First-principles data

HSE06 predicts that a neutral C interstitial in Ba2SrAg6 in P-31m (27-atom cell) has a density of electronic states g(E) within roughly 0.4 eV on either side of the Fermi level of 0.354 states/eV per atom. AM05 predicts that a Ta_Zr center in FeB-type ZrGe (1 out of 16) (remark: doubtful: the average over energy may be far from the value at the Fermi level itself, and can even change the other way) has a density of electronic states g(E) within roughly 0.4 eV on either side of the Fermi level of 0.332 states/eV per atom. r2SCAN+SOC gives a Mg_Na center in Na2LiAu3 in P6_3/mmc (1 out of 12) a density of electronic states g(E) within roughly 0.4 eV on either side of the Fermi level of 0.261 states/eV per atom. BEEF-vdW predicts that a neutral Ga interstitial in Y8GaAl2 in P-1 (33-atom cell) has a density of electronic states g(E) within roughly 0.4 eV on either side of the Fermi level of 1.030 states/eV per atom. PBEsol gives SrAgCuGe2 in I-4m2 a density of electronic states g(E) within roughly 0.4 eV on either side of the Fermi level of 0.328 states/eV per atom, a shear modulus (VRH average) of 39.26 GPa, a Hill-averaged Young's modulus of 100.7 GPa, an elastic stiffness constant C11 of 138.6 GPa, an elastic stiffness constant C12 of 28.42 GPa and an elastic stiffness constant C13 of 57.41 GPa. r2SCAN predicts that a Zr_Ca center (4-fold site) in Ca5Pd2 in P-1 (1 out of 20) has a density of electronic states g(E) within roughly 0.4 eV on either side of the Fermi level of 0.671 states/eV per atom. r2SCAN+SOC gives a neutral Zr-on-Zn antisite in HfZrMoZn in P4mm (32-atom cell) a density of electronic states g(E) within roughly 0.4 eV on either side of the Fermi level of 0.814 states/eV per atom. optPBE-vdW predicts that V3W5 in P4/mmm has a density of electronic states g(E) within roughly 0.4 eV on either side of the Fermi level of 0.605 states/eV per atom. PBEsol predicts that Ta3MoRu10Co2 in I4/mmm has a density of electronic states g(E) within roughly 0.4 eV on either side of the Fermi level of 1.055 states/eV per atom and a mixing energy relative to Ta2Ru5Co and Mo2Ru5Co in the P4/mmm structure of -3.018 meV per atom. LDA (VWN) predicts that a neutral Nb vacancy (site 1 of 2) in TaNb2MoS8 in Pmm2 (24-atom cell) has a density of electronic states g(E) within roughly 0.4 eV on either side of the Fermi level of 0.514 states/eV per atom. r2SCAN+rVV10 gives a Pb_Nb center in HfNb2Mo in P4/mmm (1 out of 16) a density of electronic states g(E) within roughly 0.4 eV on either side of the Fermi level of 1.037 states/eV per atom. r2SCAN+rVV10 gives a neutral V_Nb center (site 2 of 2) in ZrNb4CrC6 in P2/m (24-atom supercell) (remark: not the ground state) a density of electronic states g(E) within roughly 0.4 eV on either side of the Fermi level of 0.294 states/eV per atom, a near-E_F spin polarization of 20.90 %, a net spin magnetisation per cell of 3.802 μ_B and a maximum atom-resolved spin moment of 2.171 μ_B. r2SCAN gives a Cl_S center (site 3 of 6) in Ge3Bi2S6 in Cm (1 out of 18) a density of electronic states g(E) within roughly 0.4 eV on either side of the Fermi level of 0.186 states/eV per atom. r2SCAN+rVV10 predicts that a neutral Zn_i center in LaZnHfAs3 in P2_1/m (24-atom supercell) has a density of electronic states g(E) within roughly 0.4 eV on either side of the Fermi level of 0.215 states/eV per atom. HSE06 gives Hf3Cu in P4/mmm a density of electronic states g(E) within roughly 0.4 eV on either side of the Fermi level of 0.676 states/eV per atom. LDA predicts that Ca2In8Sn in Cmmm has a density of electronic states g(E) within roughly 0.4 eV on either side of the Fermi level of 0.500 states/eV per atom. r2SCAN gives a Nb_Zr center (3-fold site) in ZrMoCN in P3 (1 out of 9) a density of electronic states g(E) within roughly 0.4 eV on either side of the Fermi level of 0.404 states/eV per atom. AM05 predicts that gamma-MoC in P-6m2 has a density of electronic states g(E) within roughly 0.4 eV on either side of the Fermi level of 0.236 states/eV per atom. MS-PBEl predicts that FeRh2S4 in I4_1/amd has a density of electronic states g(E) within roughly 0.4 eV on either side of the Fermi level of 0.596 states/eV per atom. LDA gives a neutral Ni_i center in Ti6NiBi2 in P31m (27-atom supercell) a density of electronic states g(E) within roughly 0.4 eV on either side of the Fermi level of 0.982 states/eV per atom. r2SCAN predicts that a neutral Si_i center in PtAl4Si in R-3m (24-atom supercell) (remark: doubtful) has a density of electronic states g(E) within roughly 0.4 eV on either side of the Fermi level of 0.240 states/eV per atom. TM gives a neutral V_Se center (8-fold site) in CsCu4Se3 in P4/mmm (32-atom supercell) a density of electronic states g(E) within roughly 0.4 eV on either side of the Fermi level of 0.595 states/eV per atom. EV93 predicts that Ta2NbCo2Mo4 in C2/m has a density of electronic states g(E) within roughly 0.4 eV on either side of the Fermi level of 0.799 states/eV per atom, a near-E_F spin polarization of -1.36 % and a maximum atom-resolved spin moment of 1.382 μ_B. r2SCAN+SOC predicts that a neutral V_B center (site 1 of 2) in Ta4B3Sn in P6_3/mmc (48-atom supercell) has a density of electronic states g(E) within roughly 0.4 eV on either side of the Fermi level of 0.281 states/eV per atom. PBEsol predicts that IrNi6Cu in Fmmm has a density of electronic states g(E) within roughly 0.4 eV on either side of the Fermi level of 1.558 states/eV per atom, a near-E_F spin polarization of -28.13 % and a maximum atom-resolved spin moment of 0.480 μ_B. HSE06 gives a Sn_Al center (8-fold site) in CoAgAl3 in P3m1 (1 out of 18) a density of electronic states g(E) within roughly 0.4 eV on either side of the Fermi level of 0.205 states/eV per atom. BEEF-vdW gives TaNbCo5Ni in P4/mmm (remark: doubtful: a missing or small moment may come from starting with too little spin, or none) a density of electronic states g(E) within roughly 0.4 eV on either side of the Fermi level of 0.940 states/eV per atom. PBEsol gives a neutral V_Hf center in CaHfCu4Al2 in P-6m2 (32-atom supercell) a density of electronic states g(E) within roughly 0.4 eV on either side of the Fermi level of 0.448 states/eV per atom. r2SCAN-L predicts that a neutral H_i center in La2AlGe2 in P4/mbm (30-atom supercell) has a density of electronic states g(E) within roughly 0.4 eV on either side of the Fermi level of 0.490 states/eV per atom. vdW-DF predicts that Nb substituting for Mo in Ti4MoCu3 in P4/mmm (1 in 4) has a density of electronic states g(E) within roughly 0.4 eV on either side of the Fermi level of 1.076 states/eV per atom, a near-E_F spin polarization of 3.39 %, a net spin magnetisation per cell of 7.907 μ_B and a maximum atom-resolved spin moment of 0.748 μ_B. HSE12s gives 2H-NbS2 in P6_3/mmc a density of electronic states g(E) within roughly 0.4 eV on either side of the Fermi level of 0.627 states/eV per atom. v2-sregTM predicts that Co substituting for Fe (next to 4 Fe and 8 Ni) in MnFe6PtNi2 in P4mm (16.7% Co) has a density of electronic states g(E) within roughly 0.4 eV on either side of the Fermi level of 0.959 states/eV per atom, a near-E_F spin polarization of -52.98 %, a net spin magnetisation per cell of 20.56 μ_B and a maximum atom-resolved spin moment of 3.274 μ_B.